The reaction N-H* + SiH2Cl2 → N-SiH2Cl* + HCl (first ligand exchange) on 2×1-reconstructed Si(100) with NH2 and H sharing each dimer and no alternation of the NH2 side along the row (A = 1.18 nm² per surface cell) was studied in ωB97M-V//r2SCAN+rVV10 (remark: r2SCAN+rVV10 missed its lab check on barriers; a barrierless path may exist; a lower path may exist; the saddle covers only part of the step), where its activation energy referenced to an intermediate equals 0.31 eV, its apparent barrier referenced to separated reactants equals -0.16 eV and its overall kinetic barrier for reaction and desorption (largest cumulative climb between any state and a later one) equals 0.51 eV.
The reaction Mo(NtBu)2(NMe2)* + H2 → MoH(NtBu)(NHtBu)(NMe2)* on surface product of (t-BuN)2Mo(NMe2)2 + O-H* → O-Mo(N-t-Bu)2(NMe2)* + NHMe2 on a-SiO2 with 4.1 OH sites per square nanometer (A = 1.45 nm² per cell) was studied in optB88-vdW//r2SCAN+rVV10 (remark: not checked against measurements; one patch of a glass that a learned potential made; the slab has a lower form), where its barrier height measured from the adsorbed state equals 1.52 eV, its transition-state energy referenced to the reactants at infinite separation equals 1.42 eV and its ΔE_rxn (separated reactants → adsorbed products, surface annealed) equals 0.32 eV.
Within RPBE//r2SCAN+rVV10, the etch step (*Ge)2(*GeH)Si(OH) + HF(g) → (*Ge)2(*GeH)SiF + H2O(g) (HF replacing OH) on Si0.5Ge0.5(100) with each Si–Ge dimer capped by OH at Si and H at Ge, alternating sides along the row (cleavage of the 1.66 Å bond of the Si initially coordinated by O at 1.66 Å and Ge at 2.39, 2.39 and 2.46 Å, cell area 1.22 nm²) (remark: r2SCAN+rVV10 missed its lab check on barriers; one random arrangement of the alloy) is found to have a barrier height ΔE‡ above the adsorbed pre-reaction complex of 1.11 eV, a ΔE‡ measured from the separated reactants of 0.80 eV and an activation energy of the reverse reaction starting from the adsorbed products of 1.27 eV.
The reaction N-H* + MoO2(acac)2 → N-MoO(OH)(acac)2* (MoO2(acac)2 = bis(acetylacetonato)dioxomolybdenum) on a-Si3N4 with 4.3 NH2/nm² and 4.3 NH/nm² (A = 2.33 nm² per cell) was studied in r2SCAN+rVV10 (remark: this method missed its lab check on barriers; its edge-sharing tetrahedra may be unusually reactive; one patch of a glass that a learned potential made; the slab has a lower form), where its barrier height measured from the adsorbed state equals 0.88 eV and its transition-state energy referenced to the reactants at infinite separation equals -0.32 eV.